Computed values

DFT-HSE06 run on tetragonal Cu2BeSiS4 (space group I-42m, no. 121) finished: high-frequency dielectric constant ε∞ = 5.92, refractive index n = 2.43, birefringence δ = 0.104, R (below Eg) = 0.174, clamped-ion polarisability = 19.7 Å³ per formula unit
DFT-HSE06 run on monoclinic InSb3S6 (space group P21/m, no. 11) finished: high-frequency dielectric constant ε∞ = 7.21, refractive index n = 2.69, birefringence δ = 0.564, R (below Eg) = 0.209, clamped-ion polarisability = 44.5 Å³ per formula unit
r²SCAN and r²SCAN+rVV10 run on tetragonal Al2SeS2 (space group I41md, no. 109) finished: high-frequency dielectric constant ε∞ = 4.41, ionic permittivity = 2.24, refractive index n = 2.10, birefringence δ = 0.044, R (below Eg) = 0.126, clamped-ion polarisability = 15.3 Å³ per formula unit
DFT-HSE06 run on trigonal BiSnSbO6 (space group P-31c, no. 163) finished: high-frequency dielectric constant ε∞ = 4.44, refractive index n = 2.11, birefringence δ = 0.037, R (below Eg) = 0.127, clamped-ion polarisability = 15.7 Å³ per formula unit
DFT-HSE06 run on RbYTe2 (space group P63/mmc) finished: high-frequency dielectric constant ε∞ = 5.61, refractive index n = 2.37, birefringence δ = 0.294, R (below Eg) = 0.165, clamped-ion polarisability = 21.3 Å³ per formula unit
r²SCAN and r²SCAN+rVV10 run on monoclinic silver metaborate (AgBO2) (space group C2/c, no. 15) finished: high-frequency dielectric constant ε∞ = 3.59, ionic permittivity = 3.34, refractive index n = 1.89, birefringence δ = 0.077, R (below Eg) = 0.095, clamped-ion polarisability = 5.28 Å³ per formula unit
DFT-r2SCAN run on layered alpha-lithium metaaluminate finished: high-frequency dielectric constant ε∞ = 2.91, ionic permittivity = 8.13, refractive index n = 1.71, birefringence δ = 0.049, R (below Eg) = 0.068, clamped-ion polarisability = 2.97 Å³ per formula unit; vs measured: LiAlO2 (phase not stated): refractive index = 1.6038 (at 589 nm, least principal value)
DFT-HSE06 run on monoclinic SnSbBS4 (space group P21, no. 4) finished: high-frequency dielectric constant ε∞ = 6.87, refractive index n = 2.62, birefringence δ = 0.519, R (below Eg) = 0.200, clamped-ion polarisability = 25.9 Å³ per formula unit
DFT-HSE06 run on monoclinic Ca5CuO6 (space group C2/m, no. 12) finished: high-frequency dielectric constant ε∞ = 3.69, refractive index n = 1.92, birefringence δ = 0.038, R (below Eg) = 0.100, clamped-ion polarisability = 17.7 Å³ per formula unit
DFT-HSE06 run on orthorhombic Bi3InS6 (space group Cmc21, no. 36) finished: high-frequency dielectric constant ε∞ = 10.6, refractive index n = 3.26, birefringence δ = 0.095, R (below Eg) = 0.281, clamped-ion polarisability = 45.9 Å³ per formula unit
DFT-HSE06 run on T-La2CuO4 (space group I4/mmm) finished: high-frequency dielectric constant ε∞ = 4.80, refractive index n = 2.19, birefringence δ = 0.011, R (below Eg) = 0.139, clamped-ion polarisability = 12.6 Å³ per formula unit; vs measured: La2CuO4 (Cmce): electronic permittivity = 5
DFT-HSE06 run on trigonal KW3Cl9 (space group P-31m, no. 162) finished: high-frequency dielectric constant ε∞ = 3.78, refractive index n = 1.94, birefringence δ = 0.013, R (below Eg) = 0.103, clamped-ion polarisability = 38.7 Å³ per formula unit
DFT-r2SCAN run on alpha-Sr3(PO4)2 (space group R-3m) finished: high-frequency dielectric constant ε∞ = 2.96, ionic permittivity = 13.0, refractive index n = 1.72, birefringence δ = 0.008, R (below Eg) = 0.070, clamped-ion polarisability = 15.7 Å³ per formula unit
DFT-HSE06 run on Cu2Mg3(PO4)3 (space group C2/c) finished: high-frequency dielectric constant ε∞ = 2.89, refractive index n = 1.70, birefringence δ = 0.066, R (below Eg) = 0.067, clamped-ion polarisability = 20.0 Å³ per formula unit
DFT-HSE06 run on LiScO2 (space group I41/amd) finished: high-frequency dielectric constant ε∞ = 3.70, refractive index n = 1.92, birefringence δ = 0.005, R (below Eg) = 0.100, clamped-ion polarisability = 4.58 Å³ per formula unit
DFT-HSE06 run on orthorhombic Ag2GeSiS4 (space group Pmn21, no. 31) finished: high-frequency dielectric constant ε∞ = 6.72, refractive index n = 2.59, birefringence δ = 0.487, R (below Eg) = 0.197, clamped-ion polarisability = 27.3 Å³ per formula unit